DFT results

Task: estimate the RPBE//rev-vdW-DF2 result for the reaction Ir(EtCp)(CO)2* → Ir(EtCp)(CO)* + CO* on Ir(111) (remark: this method puts whole depositions too far uphill).
Answer: reaction energy (each species adsorbed separately) -1.18 eV

Task: estimate the r2SCAN on r2SCAN+rVV10 geometries result for a surface Ga atom (bonded to 3 Sb; 0.8 Å below the surface's top heavy atom; one of 6 alike) of bare GaSb (110) substrate (remark: less sure, as electrons probably drifted into a level that the hole pulls down).
Answer: Bader charge of Ga (with the core hole, counting its charge) 0.12 e

Q: What does r²SCAN give for H interstitial in amorphous In-Ga-Zn-O (In:Ga:Zn = 1:3:6) (mean over sites) (remark: a learned potential made the glass; not checked against measurements; the RPA puts such levels lower in energy)?
A: The transition level below conduction band (+1/-1, counting only the hydride at -1) is -0.79 eV.

Q: What does HSE06 on r2SCAN geometries give for a Ga atom (bonded to 4 O; 3.11 Å from the defect) at interstitial H (charge -1; as H on metal; nearest metals Ga at 1.6 Å, Zn at 1.8 Å, Zn at 2.9 Å, Ga at 3.1 Å and Zn at 3.5 Å) in amorphous InGaZnO4 (remark: such values missed their lab check; a learned potential made the glass; usually not the lowest form at this charge; includes a lasting rearrangement of the glass)?
A: The quadrupole coupling C_Q of ⁷¹Ga is 28.2 MHz.

Q: What does HSE06 give for a vacancy of O next to a vacancy of Zr in HfZrO4 [Pc] (polar orthorhombic phase, Hf and Zr in alternate (001) planes, charge -1, spin 1/2, on the O site with 1 Hf and 2 Zr at a mean 2.11 Å, about C1 symmetry, nucleus: O with 2 Hf at 2.09 Å, 1 O at 2.21 Å and 1 Zr at 2.73 Å, with the most spin) (remark: this charge is never the stable one)?
A: The principal ¹⁷O hyperfine value (smallest in size) is 64.4 MHz, the principal ¹⁷O hyperfine value (middle in size) is 66.3 MHz, the principal ¹⁷O hyperfine value (largest in size) is -264 MHz and the core-polarization part of the isotropic ¹⁷O hyperfine coupling is 94.6 MHz.

Task: estimate the r2SCAN on r2SCAN+rVV10 geometries result for the reaction Hf-O + HF → Hf-F + H-O of one molecule with one Hf-O bond in HfAl₂O₅ glass (lowest found in a search over such bonds) (remark: the same calculation in r2SCAN+rVV10 missed its lab check on reaction energies; a learned potential made the glass; the search is unsure in glasses with a metal; the attacked bond doesn't fully break).
Answer: reaction energy (from the free gas and the empty glass, negative if favourable) -1.25 eV

Q: What does optB88-vdW//rev-vdW-DF2 give for MoCl4 adsorbed on Mo(110) precovered with 10.7 H per nm² (1.12 nm² cell) (remark: the same calculation in rev-vdW-DF2 missed its lab check on clean surfaces; it may split as it lands)?
A: The adsorption energy (negative if bound) is -4.31 eV.

Q: What does r2SCAN+rVV10//rev-vdW-DF2 give for the reaction CH3N(CH3)CH2C(CH2)O* + O* → CH3N(CH2)CH2C(CH2)O* + OH* on Cu(111) (remark: the same calculation in rev-vdW-DF2 missed its lab check)?
A: The activation barrier from the separately adsorbed reactants is 1.10 eV.

Q: What does HSE06 ΔSCF on r2SCAN geometries give for the O self-interstitial complexed with a Si dopant on an Al site in sapphire (aluminum(III) oxide) (charge +1, atom: Si with 6 O at 1.65 to 1.89 Å, part of the defect) (remark: such values missed their lab check; the frozen core may make Si's shifts 10 to 20% too large)?
A: The core-level Si 2p binding-energy shift (relative to Si on Al's site at charge +1) is -0.39 eV.

Task: estimate the r2SCAN+rVV10 result for Ti(OiPr)4 adsorbed on amorphous HfO2 with 6.7 OH per nm² (coverage 0.42 per nm², intact) (remark: one small patch, and a learned potential made the glass).
Answer: deformation energy of the surface 1.59 eV, deformation energy of the adsorbate 1.93 eV, interaction energy of the deformed adsorbate and surface -6.08 eV and nonlocal dispersion term of the adsorption energy -1.06 eV

Q: What does r2SCAN+rVV10//rev-vdW-DF2 give for the CH₃CH(O)CH₂NCH₂* → CH₃CH(O)CH₂NCH* + H* step on the Ni-terminated δ-Ni₂Si(100) slab (axes b < a < c) (remark: the same calculation in rev-vdW-DF2 missed its lab check)?
A: The activation barrier from the adsorbed reactant is 0.36 eV.

Q: What does r2SCAN+rVV10 give for (Zn, Hf)-codoped w-Al₀.₆₇Sc₀.₃₃N with Zn on 8.33% and Hf on 8.33% of cation sites (stress-free, one quasi-random Al24Sc16Hf4Zn4N48 cell, single domain) (remark: functionals disagree widely)?
A: The clamped-ion piezoelectric constant e33 is -0.52 C/m² and the internal-strain part of the piezoelectric constant e33 is 3.69 C/m².

Task: estimate the r²SCAN result for the H interstitial complexed with a Si dopant on a Zr site in monoclinic zirconium(IV) oxide [No. 14] (in its lowest form at each charge) (remark: not checked against measurements).
Answer: lowest principal value of the elastic dipole (positive if it expands the crystal) (charge -1, Fermi level at the valence band top) 5.5 eV, middle principal value of the elastic dipole (positive if it expands the crystal) (charge -1, Fermi level at the valence band top) 10.2 eV and highest principal value of the elastic dipole (positive if it expands the crystal) (charge -1, Fermi level at the valence band top) 14.0 eV

Q: What does transition-state theory on rev-vdW-DF2//r2SCAN+rVV10 give for the reaction O-[C5H13O2Si]* + MoO2Cl2 → O-MoOCl2(O[C5H13O2Si])* at a full inhibitor layer of trimethoxy(propyl)silane (bound by Si(nPr)(OMe)3 + H* → SiC5H13O2* + CH4O; 1.6 per nm²) on a-Ta₂O₅ (4.7 OH/nm²) (1.27 nm² cell, gas at 10 Pa) (remark: not checked against measurements; one patch of a glass that a learned potential made; the slab has a lower form; with estimated vibrations)?
A: The log10 of the rate constant of the reaction from the adsorbed state in s⁻¹ (400 °C) is 2.5.

Task: estimate the ωB97M-V//ωB97X-D3(BJ) result for gaseous Ni(OAc)2 (name: bis(acetato)nickel) (remark: the singlet is spin-contaminated, so the true gap may differ much; a ground state's spin is unsure).
Answer: electronic energy of the singlet relative to the triplet 0.02 eV

Task: estimate the r2SCAN+rVV10//rev-vdW-DF2 result for a N(CH₃)₂ adlayer on the Al-terminated γ-TiAl(110) surface (1.37 nm² cell) (remark: not checked against measurements; the slab's lower magnetic state isn't used).
Answer: mean formation energy per adsorbate (5.1 per nm², against CH4(g), NH3(g) and H2(g)) 1.48 eV and mean formation energy per adsorbate (5.8 per nm², against CH4(g), NH3(g) and H2(g)) 1.65 eV

Task: estimate the LAK on r2SCAN geometries result for an O atom (bonded to 3 In; to 4 In without the defect; 3.22 Å from the defect) at an O vacancy (charge 0; the missing O was bonded to 3 In and 1 Ga; nearest metals Ga at 1.6 Å, In at 1.8 Å, In at 2.4 Å, In at 2.7 Å and In at 3.4 Å) in a-In–Ga–Zn–O with cation ratio In:Ga:Zn = 3:1:1 (remark: such values missed their lab check; a learned potential made the glass).
Answer: quadrupole coupling C_Q of ¹⁷O 3.92 MHz

Q: What does RPBE ΔSCF on r2SCAN+rVV10 geometries give for a surface W atom (bonded to 10 W, and to 3 C of the adsorbate; 0.1 Å above the adsorbate-free surface's top heavy atom) beside intact adsorbed acetylacetone (enol) on bare W(110) (coverage 0.88 per nm²) (remark: its lab check passed, but had no case like this)?
A: The core-level W 4f7/2 binding energy (from the Fermi level, calibrated to one measured line) is 31.28 eV and the core-level W 4f7/2 binding-energy shift (relative to the substrate's own line) is -0.11 eV.

Q: What does r2SCAN+rVV10 give for a surface Si atom (bonded to 3 Si, and to Cl of the adsorbate; 1.8 Å below the adsorbate-free surface's top heavy atom) beside reacted Cl2 (split into Cl (on Si) and Cl (with no bond to the surface)) on Si(100)-(2×1), with one NH2 and one H on each dimer, and every NH2 on the same side of the row (coverage 0.85 per nm²) (remark: other products may be lower)?
A: The shortest bond length Si-Si is 2.34 Å, the longest bond length Si-Si is 2.44 Å and the bond length Si-Cl (to the adsorbate) is 2.12 Å.

Q: What does scalar-relativistic MP2 give for an isolated system of one neutral lithium atom and one neutral sodium atom (lowest electronic state found, relative to the separate atoms) (remark: not checked against measurements)?
A: The interaction energy (2 Å apart) is 0.319 eV, the interaction energy (2.2 Å apart) is -0.119 eV and the interaction energy (2.4 Å apart) is -0.399 eV.

Q: What does r2SCAN on r2SCAN+rVV10 geometries give for an N atom (in C2H6N; bonded to 2 C, and to 2 Rh of the surface) of the adsorbed product of the step Hf(NMe2)4 → Hf(NMe2)3* + NMe2* on clean (111) surface of rhodium (coverage 1.01 per nm²) (remark: the product may have lower forms)?
A: The Bader charge of N (ground state) is -1.02 e, the Bader charge of N (with the core hole, counting its charge) is -1.10 e and the adsorbate's gain of Bader electrons with the core hole (which overstates the charge transfer) is 0.78.

Task: estimate the scalar-relativistic Hartree-Fock result for an isolated system of one neutral chromium atom and one neutral rubidium atom (lowest electronic state found, relative to the separate atoms) (remark: not checked against measurements).
Answer: interaction energy (0.25 Å apart) 9293.6 eV, interaction energy (0.3 Å apart) 6129.6 eV, interaction energy (0.35 Å apart) 4178.8 eV, interaction energy (0.4 Å apart) 2855.6 eV, interaction energy (0.45 Å apart) 2025.3 eV and interaction energy (0.5 Å apart) 1488.6 eV

Q: What does r²SCAN give for an O atom (bonded to 2 Ga and 1 Zn; 3.52 Å from the defect) at interstitial H (charge -1; as a hydroxyl; nearest metals Zn at 2.5 Å, In at 2.7 Å, Ga at 2.8 Å, In at 2.8 Å and In at 3.0 Å) in a-In–Ga–Zn–O with cation ratio In:Ga:Zn = 1:3:2 (remark: not checked against measurements; a learned potential made the glass; metals trap two of the electrons, and in HSE06 such forms are almost never as stable as charge +1; includes a lasting rearrangement of the glass; without the cell's charged background, about 0.2 eV higher per unit of positive charge; with the core hole its sign may differ)?
A: The initial-state O 1s binding-energy shift (relative to its element's mean in the defect-free film) is 0.28 eV and the initial-state O 1s binding-energy shift (relative to the same atom without the defect) is 0.06 eV.

Q: What does r²SCAN give for complex of one oxygen vacancy and 2 fluorine atoms near the a-Al₂O₃/a-InGaZnO₄ interface (0.2 Å into the amorphous InGaZnO4 from interface 1) (remark: one site in one model; a metastable level in HSE06; the same calculation in HSE06 missed its lab check)?
A: The transition level above valence band of amorphous InGaZnO4 (+1/0) is 0.12 eV.